First-principles data

Q: What does DFT (PBEsol) give for Co4RuNb (F-43m, cubic) (+0.75% biaxial strain parallel to (111))?
A: The volume is 12.0 Å³/atom.

Task: estimate the rev-vdW-DF2 result for V2W2SSe7 (P3m1, trigonal).
Answer: volume 19.9 Å³/atom

Q: What does HSE06 hybrid DFT give for Al4Cu3La2Mg (P-4m2, tetragonal) (-3.6% biaxial strain parallel to (100))?
A: The computed band gap is 0.00 eV.

Task: estimate the HSE06 hybrid DFT result for PdGdMg2 (I4/mmm, tetragonal).
Answer: computed band gap 0.00 eV

Q: What does MACE-MPA-0 (machine-learned potential) give for FeMn4 (I4/m, tetragonal) (remark: doubtful: it relaxed to a cell whose proportions differ from the given one's by over 8%)?
A: The bulk modulus is 124 GPa.

Q: What does r2SCAN meta-GGA give for Au2KPO4 (I-42m, tetragonal)?
A: The reflectance at 589 nm is 14.51 %, the refractive index at 589 nm is 2.182, the extinction coefficient at 589 nm is 0.291, the refractive index at 193 nm is 2.034 and the extinction coefficient at 193 nm is 0.781.

Task: estimate the revTPSS result for Zr2SrBaO6 (Fm-3m, cubic) (remark: doubtful: the cells may differ in a second way, such as a distortion that only some of them made, so their differences needn't come from the stated change).
Answer: computed band gap 3.38 eV

Task: estimate the r2SCAN meta-GGA result for Au7Mo (P-6m2, hexagonal).
Answer: lowest optical phonon at the zone centre (negative if imaginary) 48.01 cm⁻¹

Q: What does HSE06 hybrid DFT give for Sn2PtSe6 (C2/m) (+2% biaxial strain in the (001) plane)?
A: The computed smallest direct gap is 1.458 eV.

Q: What does DFT-LDA give for IrSr2H5 (I4mm, tetragonal)?
A: The elastic Debye temperature is 322.3 K.

Task: estimate the BLYP result for In4Pt3Pd (Im-3m, cubic).
Answer: density of states within about 0.2 eV of the Fermi level 0.369 states/eV per atom

Task: estimate the DFT (PBEsol) result for CuBC4N4 (P-43m) (-1% biaxial strain in the (110) plane).
Answer: volume 15.4 Å³/atom

Q: What does r2SCAN meta-GGA give for GaZn2AgO4 (Ama2, orthorhombic) (remark: doubtful: the gap is so narrow that the bands may be inverted)?
A: The electron effective mass is 0.12 m_e.

Task: estimate the DFT (PBEsol) result for SnZn2Se4 (I-42m, tetragonal).
Answer: shear modulus (Hill average) 21.23 GPa, Young's modulus (Hill average) 53.18 GPa, elastic constant C11 50.64 GPa, elastic constant C12 24.52 GPa and elastic constant C13 28.82 GPa

Task: estimate the GLLB-SC result for CSe2 (carbon diselenide) (P42/mnm, tetragonal).
Answer: computed band gap 3.74 eV

Task: estimate the DFT (PBEsol) result for MnB4 (manganese tetraboride) (Pnnm, orthorhombic) ((100) plane strained biaxially by +3%, remaining dimensions unchanged).
Answer: density of states within about 0.2 eV of the Fermi level 0.167 states/eV per atom, spin polarisation near the Fermi level -22.82 %, largest spin moment on one atom 0.606 μB and mean in-plane stress, positive in tension 21.63 GPa

Task: estimate the PBEsol+DMFT result for Mo2Ta (Fd-3m, cubic).
Answer: largest lasting moment of a d shell in the paramagnet 0.114 μB, largest instantaneous moment of a d shell 1.752 μB and mass enhancement of the quasiparticles 1.069

Task: estimate the DFT (PBEsol) result for PtRu9 (P-6m2, hexagonal) ([1-100], [11-20] shear strain component = +3.6%).
Answer: density of states within about 0.2 eV of the Fermi level 0.851 states/eV per atom, energy relative to the unstrained cell 10.40 meV/atom and shear stress 6.932 GPa

Q: What does PET-OMat-S (machine-learned potential) give for CuSnBaSe3 (P21/m, monoclinic)?
A: The volume is 28.0 Å³/atom.

Task: estimate the r2SCAN meta-GGA result for TiCu4 (I4/m) (+4.5% biaxial strain in the (001) plane).
Answer: density of states within about 0.2 eV of the Fermi level 0.408 states/eV per atom, energy relative to the unstrained cell 9.215 meV/atom and mean in-plane stress, positive in tension 2.363 GPa

Task: estimate the HSE06 hybrid DFT result for RbKC2 (P-1).
Answer: computed band gap 4.77 eV

Task: estimate the PET-OMat-S (machine-learned potential) result for Mg2HgZnS4 (R3m) (R3m order with 40% unlike pairs).
Answer: energy relative to the R3m order with 20% unlike pairs 1.189 meV/atom

Task: estimate the RPA@r2SCAN result for Ir3CoGe2 (P-6m2, hexagonal).
Answer: formation energy 0.01 eV/atom

Q: What does PBEsol+DMFT give for ScMnF5 (C2/c)?
A: The computed band gap is 4.84 eV.